Computed values

Compound; Symmetry; Case; Functional; Remark; Result
gaseous WOF2; -; name: difluorooxotungsten; B2GP-PLYP-D3(BJ)//ωB97X-D3(BJ); -; electronic energy of the triplet relative to the singlet 0.30 eV
single nickel adatom on Ni(111) under a 1.5% biaxial tensile strain; -; -; RPBE; -; "distance to the nearest Ni atom (at the easiest hop's saddle) 2.27 Å; height above the clean surface's outermost atom (at the easiest hop's saddle) 1.77 Å; Bader charge (at the easiest hop's saddle) 0.05 e; magnitude of its Hirshfeld spin moment (at the easiest hop's saddle) 0.90 μB"
interstitially incorporated O2 molecule in amorphous InGaZnO4 prepared by melt quenching at 270 K/ps; -; site adjoining a void, optimized at q = 0 to O2 of spin multiplicity 3, one O with a 2.57 Å bond to In, the other with no M–O bond; HSE06 (relaxed in HSE06); "a learned potential made the glass; not checked against measurements, and a related check on crystals missed; one site in one model"; effective correlation energy U 0.49 eV
aluminum arsenide (AlAs); -; B replacing As, defects of charge -2, ignoring scattering from mobile carriers; HSE06 (partly with r2SCAN force constants) + T-matrix and Boltzmann transport; "the same calculation in r2SCAN missed its lab check on dopants that give free carriers; the defect's scattering is probably a little low"; "threshold defect concentration (lowering the lattice thermal conductivity at 300 K by 10%) 6.9e+18 cm⁻³; threshold defect concentration (lowering the lattice thermal conductivity at 300 K by 50%) 1.1e+20 cm⁻³"
bare Mo(110); -; "MoO2Cl2 adsorbed on a full inhibitor layer of hexanethiol (bound by HexSH → C6H13* + S* + ½ H2; 2.6 per nm²), 1.54 nm² cell"; transition-state theory on optB88-vdW//r2SCAN+rVV10; "not checked against measurements; the inhibitors move aside, over an unknown barrier; with estimated vibrations"; "Arrhenius activation energy of molecular desorption (400 °C) 2.17 eV; log10 of the rate constant of molecular desorption in s⁻¹ (250 °C) -2.7; log10 of the rate constant of molecular desorption in s⁻¹ (400 °C) 2.0; log10 of the rate constant of molecular desorption in s⁻¹ (550 °C) 4.9"
C; Fd-3m; I on C's site, charge +1, no free-carrier scattering, 1e20 defects/cm³; HSE06 (partly with r2SCAN force constants) + T-matrix and Boltzmann transport; "the same calculation in r2SCAN missed its lab check on dopants that give free carriers; from a small supercell, whose images affect the defect strongly; the force constants are rough"; "mean phonon-defect scattering rate from the force-constant change alone (4 THz) 2.5 ns⁻¹; mean phonon-defect scattering rate from the force-constant change alone (6 THz) 18 ns⁻¹; mean phonon-defect scattering rate from the force-constant change alone (8 THz) 110 ns⁻¹; mean phonon-defect scattering rate from the force-constant change alone (12 THz) 260 ns⁻¹; mean phonon-defect scattering rate from the force-constant change alone (16 THz) 140 ns⁻¹; mean phonon-defect scattering rate from the force-constant change alone (24 THz) 140 ns⁻¹"
polar orthorhombic (Pca21) Hf0.5Zr0.5O2 with Be on 6.25% of the cation sites and compensating vacancies on 3.12% of the O sites; -; stress-free, one quasi-random Hf15Zr15Be2O62 cell, uniform polarization reversal with oxygen crossing the cation planes, through Pbcm; r2SCAN+rVV10; "this method missed its lab check; real films switch at far lower fields"; "intrinsic coercive field from the path's steepest slope (forward) 20.4 MV/cm; intrinsic coercive field from the path's steepest slope (backward) 22.1 MV/cm"
Cr3Si; Pm-3n; antisite disorder, long-range order parameter 0.75, where 1 is ordered and 0 random, atoms at rest, averaged over directions; PBEsol + Kubo-Greenwood; not checked against measurements; residual resistivity 99.8 μΩ cm
gas-phase dissociation InMe2(OH)⁻ → InMe(OH) + CH3⁻; -; -; ωB97M-V//ωB97X-D3(BJ); not checked against measurements; dissociation energy at 0 K 3.01 eV
TiN(111), with a full layer of O in the places of the next N, and H on one O in three; -; "Si atom (in C3H9Si; bonded to 3 C, and to O of the surface) of the adsorbed product of the step O-H* + SiMe3(NMe2) → O-SiMe3* + HNMe2, coverage 1.08 per nm²"; r2SCAN ΔSCF on r2SCAN+rVV10 geometries; "not checked against measurements; an idealized termination; the product may have lower forms"; initial-state part of the Si 2p3/2 shift (relative to Si bonded to N and 3 C in gaseous SiMe3(NMe2), after adding the adsorbate-free surface's work function) 0.33 eV
aqueous cleavage of the Ge-Ge bond of GeH3-GeH3 (a cluster model of germanium) by HF2⁻; -; 3 additional explicit water molecules, 1 M etchant, direct pathway without adduct formation; LC-ωPBE-D3(BJ)/SMD//B3LYP-D4; "this method missed its lab check; in ωB97M-V/SMD it lies below a neighboring minimum, so is no barrier from that side"; Gibbs energy of the second transition state relative to the separated reactants (H transfer, 25 °C) 152.5 kJ/mol
dissociative electron capture by gaseous NbCl5 to give NbCl4 + Cl⁻; -; -; PBE0-D3(BJ)//ωB97X-D3(BJ); not checked against measurements; thermochemical threshold energy at 0 K -0.63 eV